Simulation summary

Compound & Symmetry & System & Functional & Remark & Result \\
\hline
orthorhombic ordered Sn0.5Si0.5O2 & Fmmm & - & DFT-PBEsol & doubtful: it includes the strain energy of another functional's geometry & ΔH_f -1.96 eV/atom \\
In3GaN4 & Pm & - & DFT-PBEsol & doubtful: it relaxed to a cell whose proportions differ from the given one's by over 8% & energy per atom referenced to the Cm-ordered phase with 42% unlike pairs -6.613 meV per atom \\
cubic ordered Al0.25Ga0.75Sb & P-43m & under uniaxial strain of -1.2% in the [111] direction & DFT-PBE & - & E_strain 1.183 meV per atom; longitudinal stress in uniaxial tension (+) or compression (−) -1.016 GPa \\
orthorhombic ordered Ge0.5Si0.5O2 & Pmma & - & SevenNet-l3i5 (machine-learned potential) & - & volume per atom 19.1 Å3/atom \\
BiTe & P-3m1 & +2.4% biaxial strain in the (0001) plane & PBE+D3(BJ) & - & E_strain 7.332 meV per atom; ⟨σ_∥⟩ (tension positive) 1.429 GPa \\
orthorhombic NiNa2O2 & Immm & +3% strain along the [100] axis, no transverse cell relaxation & DFT-PBEsol & - & avg. NN distance r_NN 2.068 Å; shortest center-to-vertex distance in the Ni coordination polyhedron 1.896 Å; maximum distance from Ni to its first-shell neighbors 1.896 Å \\
L12 Al3Sc & - & +0.75% biaxial strain parallel to (001) & PET-OMat-S (machine-learned potential) & - & softest optical mode frequency at q = 0 (negative if unstable) 219.4 cm-1 \\
RbBr2F & P4/mmm & - & DFT (LDA) & - & CBM effective mass 0.35 m0 \\